DFT results

Crystal	Space group	Case	Theory	Remark	Hf-177 isotropic HFCC [MHz]	Axial part (A∥ − A$_{iso}$)/2 of the ¹⁷⁷Hf hyperfine tensor [MHz]
HfSiO4	I41/amd	La on Hf's site next to La on Hf's site, charge -1, spin 1/2, about C2h symmetry, nucleus: Hf with 8 O at 2.07 to 2.33 Å, 4.51 Å from the atom with the most spin, mean of 2 alike	DD-PBE0 on HSE06 geometries	the isotropic part lacks core polarization	-0.45	1.57
HfO2	Pca21	Sc on Hf's site next to interstitial H, charge -1, spin 1/2, about C1 symmetry, nucleus: Hf with 7 O at 2.04 to 2.26 Å, 2.6 Å from the atom with the most spin	DFT-HSE06	hardly checked against measurements for such a metal; this charge is never the stable one; the electron may be partly the host's own; the orbital term is left out, and may be large; the isotropic part lacks core polarization	14.2	9.32
HfZrO4	Pc	F on O's site next to W on Hf's site, polar orthorhombic phase, Hf and Zr in alternate (001) planes, charge +1, spin 1, on the O site with 2 Hf and 1 Zr at a mean 2.11 Å, about C1 symmetry, nucleus: Hf with 7 O at 2.05 to 2.26 Å, 3.48 Å from the atom with the most spin	DFT-HSE06	hardly checked against measurements for such a metal; the isotropic part lacks core polarization	6.78	0.34